## wurtzite GaN, manganese substitutional on gallium next to a zinc substitutional on gallium, lowest formation energy configuration for each q
HSE06 hybrid DFT results
remark: not checked against measurements
E(+/0) - E$_{VBM}$: 0.90 eV
pressure coefficient of the (+1/0) charge transition level with respect to the valence band edge: 5 meV/GPa
pressure derivative of the (+1/0) level depth below the conduction-band minimum: 33 meV/GPa

## non-crystalline Ga-Zn oxide of metal composition Ga:Zn = 2:1, Ga atom (bonded to 4 O; 3.74 Å from the defect) at an O vacancy holding one H (charge +1; as H on metal; the missing O was bonded to 2 Ga and 1 Zn; nearest metals Ga at 1.6 Å, Zn at 1.9 Å, Ga at 2.1 Å, Zn at 3.4 Å and Zn at 3.7 Å)
r2SCAN meta-GGA results
remark: not checked against measurements; a learned potential made the glass; without the cell's charged background, about 0.2 eV higher per unit of positive charge; with the core hole its sign may differ
ΔE$_B$(Ga 1s, initial state) with respect to the pristine-film Ga average: -0.21 eV
initial-state ΔBE(Ga 1s) vs. the same atom without the defect: -0.29 eV

## hydrogen-covered silicon (001)-2×1 surface with its in-plane lattice parameter changed by −1.5%, reaction H* + H* → H2(g) (recombinative desorption; both atoms leave one Si atom) with both atoms from the first of two neighbouring top atoms that aren't dimerised (SiH-H and SiH-H), periodic surface cell, 2.29 nm²
RPBE//r²SCAN+rVV10 results
remark: r2SCAN+rVV10 missed its lab check on barriers; a higher saddle may lie on the way; includes a rearrangement after desorption
overall activation energy, largest rise from any state to a later one, with desorption included: 1.79 eV

## amorphous InGaZnO4 with 6.9 OH per nm², band of the O-H stretch of OH bonded to Ga and In (one mode per cell) at the reacting site after the step O-H* + O-HfCl3* → (O)2HfCl2* + HCl (earlier: HfCl4 binds at O-H and loses Cl as HCl), 1.2 nm² cell
DFT (PBEsol) results
remark: not checked against measurements; one small patch, and a learned potential made the glass; the product may have lower forms
IR intensity per cell with the field normal to the surface: 26 km/mol

## rearranged form of bare β-Si3N4(0001), one impact of a neutral 5 eV H atom, incident along the normal, on a line that passes 1.78 Å from N 0.8 Å below the top and 0.46 Å from Si 1.9 Å below the top, slab at 0 K
RPBE molecular dynamics results
remark: not checked against measurements; one trajectory, not a mean
maximum depth d$_{max}$ of H below the topmost host atom (negative above it): 1.00 Å
E$_{recoil}$,max (slab atoms): 0.20 eV

## Ge(100)-(2×1) with 0.5 ML SH and 0.5 ML H, one of each per dimer, every SH on the same side of the dimer row, reaction S-H* + Si2Cl6 → S-Si(SiCl3)Cl2* + HCl (first ligand exchange; SiCl3 = trichlorosilyl), periodic surface cell, 1.28 nm²
transition-state theory on r²SCAN+rVV10 results
remark: this method missed its lab check on barriers
log₁₀ of the rate of crossing the barrier from the gas, per free site, in s⁻¹, at p = 1 Torr and T = 100 °C: -7.7
log₁₀ of the rate of crossing the barrier from the gas, per free site, in s⁻¹, at p = 1 Torr and T = 200 °C: -6.1
log₁₀ of the rate of crossing the barrier from the gas, per free site, in s⁻¹, at p = 1 Torr and T = 300 °C: -5.1
log₁₀ of the rate of crossing the barrier from the gas, per free site, in s⁻¹, at p = 1 Torr and T = 400 °C: -4.4
common logarithm of the rate constant in s⁻¹ for the adsorbed reactant to cross the barrier at 100 °C: -0.1
common logarithm of the rate constant in s⁻¹ for the adsorbed reactant to cross the barrier at 200 °C: 2.4

## cubic Cu (Fm-3m), cleavage fracture on a (111) plane decorated with Al_Cu substitutional defects, Al areal density 6.03 nm⁻², i.e. 1 per 3 in-plane primitive cells, uncharged cell, interlayer spacing 2.06 Å at the cut
r²SCAN+rVV10 on r²SCAN geometries results
remark: not checked against measurements
ideal work of separation to form two relaxed surfaces: 3.44 J m⁻²

## non-crystalline In-Zn oxide of metal composition In:Zn = 1:1, O atom (bonded to 3 In and 1 Zn; 3.56 Å from the defect) at interstitial H (charge +1; as a hydroxyl; nearest metals In at 2.6 Å, In at 2.7 Å, In at 2.8 Å, Zn at 3.0 Å and In at 3.1 Å)
r2SCAN meta-GGA results
remark: such values missed their lab check; a learned potential made the glass
oxygen-17 quadrupolar coupling C_Q: -2.03 MHz
quadrupole asymmetry parameter η: 0.89

## Al$_2$O$_3$ on (0001) GaN, Ga atom (bonded to 2 O at 1.87 to 2.07 Å and 2 N at 1.96 to 1.97 Å; 2.6 Å from the defect's centre; 0.5 Å into the GaN from the interface at the Ga face (0001) of GaN) at an N vacancy with added 2 F (charge +1; 1.1 Å into the GaN from the interface at the Ga face (0001) of GaN) in a stack
HSE06 hybrid DFT results
remark: one small model of the interface; the glass has partly ordered; includes a wider rearrangement of the stack
q$_{IAO}$(Ga) in the ground state: 1.02 e

## clean (001)-oriented monoclinic HfO$_2$ surface, O atom (in C5HF6O2; bonded to C, and to 2 Hf of the surface) of reacted hexafluoroacetylacetone (enol) (split into C5HF6O2 (on Hf and O) and H (on O)), at a coverage of 0.95/nm²
PBEsol ΔSCF on r²SCAN+rVV10 geometries results
remark: not checked against measurements; the surface is metastable, as it has a lower form; other products may be lower
O 1s chemical shift relative to O bonded to C in gas-phase Hhfac: -1.58 eV

## diffusion of the pair of substitutional Cl and a vacancy on Si sites in bulk tetragonal MoSi2
RPBE results
remark: the same calculation in r2SCAN missed its lab check
diffusion barrier: 1.37 eV

## Ta(110) with a terrace Br coverage of 0.8 nm⁻², etch step *Ta + *Br → TaBr(g) (the Ta is an adatom, and takes Br from the terrace), 1.23 nm^2 surface supercell
r²SCAN+rVV10 results
interatomic Ta-Br distance in the activated complex (bond made by the reaction): 3.09 Å
length of the shortest of 3 scissile Ta-Br bonds in the transition-state geometry: 3.19 Å
Ta–Br separation at the saddle point (longest of 3 bonds broken in the reaction): 5.43 Å
lower bound on the magnitude of the transition-state imaginary frequency: 41 cm^-1

## bare W(110) surface, N atom (in C8H21N2Si; bonded to 2 C and Si) of reacted SiH2(NEt2)2 (split into C8H21N2Si (on W) and H (on W)), at a coverage of 0.67/nm²
PBEsol ΔSCF on r²SCAN+rVV10 geometries results
remark: its lab check passed, but had no case like this; other products may be lower
E$_B$(N 1s) (E$_F$ = 0, calibrated to one experimental line): 398.49 eV

## pristine Ru(0001), band of the skeletal bend at CH bonded to two C and N (mixed with the skeletal bend at N bonded to two C and Ru; rock of CH3 bonded to C; the 3rd highest in wavenumber of 3 such; one mode per cell) at the reacting site after the step SiH3(NiPr2) → SiH3* + NiPr2*, supercell cross-section 1.0 nm²
r²SCAN+rVV10 results
remark: the product may have lower forms
share of the assigned vibration in the band: 45 %

## solid Zn(C8H14NO)2 (C8H14NO has SMILES CC([O-])=CC(C)=NC(C)C), molecular crystal, space group Iba2, 4 formula units per primitive cell
rev-vdW-DF2 results
remark: this method missed its lab check on differences between like compounds; probably too high, as the crystal has no thermal expansion or disorder
sublimation entropy ΔS$_{sub}$ at 298 K and 1 bar: 251 J/(mol K)

## gaseous RhH(PH2)Cl3
ωB97M-V//ωB97X-D3(BJ) results
remark: a ground state's spin is unsure; a species has a lower, rearranged form
ground-state spin multiplicity: 1

## MgO (Fm-3m), Hg on Mg's site, charge -1, spin 1/2, about Oh symmetry, nucleus: Mg with 6 O at 2.10 to 2.13 Å, 2.97 Å from the atom with the most spin, mean of 12 alike
DD-PBE0 on HSE06 geometries results
remark: the isotropic part lacks core polarization
²⁵Mg isotropic hyperfine coupling constant: -1.11 MHz
b(²⁵Mg) = (A∥ − a)/2: -0.12 MHz

## baddeleyite (ZrO$_2$), magnesium substitutional on zirconium next to a magnesium substitutional on zirconium, lowest formation energy configuration for each q
DD-r²SCAN results
remark: the pair may not be bound; its two charges lie on unlike sites or axes; not checked against measurements
E(2-/4-) - E$_{VBM}$: 2.30 eV
pressure coefficient of the (-2/-4) charge transition level with respect to the valence band edge: 18 meV/GPa
pressure derivative of the (-2/-4) level depth below the conduction-band minimum: -16 meV/GPa

## amorphous In-Zn oxide (In:Zn = 2:1), O atom (neighbours Zn at 2.06 Å (which has 4 O), In at 2.12 Å (5 O), In at 2.17 Å (6 O), In at 2.37 Å (6 O)), defect-free, quenched sample 6
LAK ΔSCF on r²SCAN geometries results
remark: not checked against measurements; a learned potential made the glass
E$_B$(O 1s) − ⟨E$_B$(O 1s, defect-free film)⟩: -0.42 eV

## amorphous Si2N2O with 1.7 NH2, 3.4 OH and 3.4 NH per nm², O atom (bonded to Si of the surface) of reacted O2 (split into O (on N) and O (on Si)), coverage 0.85 per nm²
r²SCAN on r²SCAN+rVV10 geometries results
remark: one small patch, and a learned potential made the glass; the surface is metastable, as it has a lower form; other products may be lower
Bader effective charge of oxygen in the ground state: -1.01 e

## H-precovered InN(0001), reaction site excepted, reaction GaCH3(g) + NH2* → NH(GaH(CH3))* (insertion in a surface bond) at a surface In atom, H coverage of 3/4 monolayer, adjacent In-H group, surface supercell of 1.30 nm²
HSE06-D3(BJ)//r²SCAN+rVV10 results
remark: not checked against measurements; its electronic state is in doubt; the path was followed in a higher electronic state; the surface has already gained unpaired spins; the surface rearranged as it relaxed
reactant adsorption energy (negative if bound): -2.53 eV

## single Cr atom inserted into an amorphous SiN:H network with 20 at.% H, most stable site in each amorphous cell, cell-averaged
PBEsol on r²SCAN geometries results
remark: not checked against measurements; the glass is a bond-switching model; the guest binds to a flaw of the glass in some cells; inside a band
E(3+/2+) - E$_{VBM}$: -0.09 eV

## non-crystalline Ga-Zn oxide of metal composition Ga:Zn = 1:5, Zn atom (neighbours O at 1.97, 2.01 and 2.07 Å; H at 1.62 Å; nearest metal Zn at 2.82 Å; 1.62 Å from the defect) at interstitial H (charge -1; as H on metal; nearest metals Zn at 1.6 Å, Zn at 1.7 Å, Zn at 2.5 Å, Zn at 3.0 Å and Ga at 3.0 Å)
HSE06 on r²SCAN geometries results
remark: such values missed their lab check; a learned potential made the glass; usually not the lowest form at this charge; includes a lasting rearrangement of the glass
⁶⁷Zn quadrupole coupling constant (C_Q): -17.7 MHz
quadrupole asymmetry parameter η: 0.72

## Zn4SeS3 (P-43m), W on Zn's site, an ordered alloy
HSE06 hybrid DFT results
remark: a charge may not be stable
minimum stable charge state: -1 e

## the reaction AlClI2* → AlClI* + I* on Al-terminated NiAl(100)
harmonic transition-state theory on r²SCAN+rVV10//rev-vdW-DF2 results
remark: the same calculation in rev-vdW-DF2 missed its lab check on barriers; no saddle, as the path falls straight to the products
200 °C forward rate constant, log10(k/s⁻¹): 13.0
300 °C forward rate constant, log10(k/s⁻¹): 13.1
400 °C forward rate constant, log10(k/s⁻¹): 13.0
base-10 logarithm of the per-site reverse rate constant in s⁻¹ at 300 °C and unit coverages: 11.2
log10 of the reactive sticking coefficient at 300 °C: 0.0

## diffusion of the pair of substitutional Zn and a vacancy on Ru sites along the Σ5 (310)[001] symmetric tilt grain boundary in CsCl-type RuAl
DFT (PBEsol) results
remark: not checked against measurements
segregation energy relative to the same defect in bulk RuAl (negative = favourable): -1.44 eV

## adsorbed SiN(C(CH$_3$)(NCH$_3$))(CH$_3$) on Ni/Si-terminated (010) NiSi (b < a < c)
optB88-vdW//rev-vdW-DF2 results
remark: the same calculation in rev-vdW-DF2 missed its lab check
formation energy ΔE$_f$ with respect to gaseous CH$_4$, NH$_3$, SiH$_4$ and H$_2$: 2.18 eV

## trigonal W$_2$C (P-31m), diffusion of interstitial platinum
RPBE on r²SCAN geometries results
remark: not checked against measurements
E$_m$ in the (001) plane: 1.54 eV
migration barrier in all three dimensions: 2.52 eV
formation energy of the highest transition state for Pt migration, referenced to bulk Pt: 6.08 eV

## solid Al(C4H11N)(StBu)3 (C4H11N has SMILES CCN(C)C), molecular crystal, space group 61 (Pbca), unit cell of 8 formula units
r²SCAN+rVV10//rev-vdW-DF2 results
remark: the same calculation in rev-vdW-DF2 missed its lab check on differences between like compounds
electronic sublimation energy (no vibrational corrections): 145.9 kJ mol⁻¹
subl. enthalpy (298 K, ΔE$_{static}$ − 2RT approximation): 141.0 kJ mol⁻¹

## polar o-phase (Pca21) ZrO$_2$ (100) film with 6 layers of metal ions and vacuum on both sides, clean 1×2 slab, polar direction c, 1 V_O and 2 substitutional Dy on Zr sites per 51 Å² cell, dopants in cation layer 1 (surface)
one-shot HSE06 on r²SCAN+rVV10 orbitals and geometries results
remark: not checked against measurements; the doped film is only metastable
incorporation energy per Dy dopant from C-type Dy$_2$O$_3$, with monoclinic ZrO$_2$ as by-product: 0.245 eV per Dy

## reaction HfCp2Cl2* + H* → HfCpCl2* + CpH* on Hf/N-terminated HfN(100)
r²SCAN+rVV10//rev-vdW-DF2 results
remark: this method puts whole depositions too far uphill
ΔE$_{rxn}$ (species adsorbed separately): -1.01 eV

## Si–N bond cleavage by H$_3$PO$_4$ together with H$_3$O⁺ in the silicon nitride cluster model Si(NH$_2$)(OH)$_2$-N(SiH$_3$)$_2$ in aqueous solution, explicit solvation by 3 extra waters, 1 molar etchant in preassociated form, associative channel
PBE0-D3(BJ)/SMD//B3LYP-D4 results
remark: this method missed its lab check; the change with temperature is unreliable; probably overstates the barrier, as another protonated group would leave first; ωB97M-V's Si-N barriers are far below those from measured etch rates
base-10 logarithm of the per-bond Eyring rate in s⁻¹ at 80 °C and a pre-associated etchant concentration of 1 mol L⁻¹: 7.1
base-10 logarithm of the per-bond Eyring rate in s⁻¹ at 160 °C and a pre-associated etchant concentration of 1 mol L⁻¹: 7.7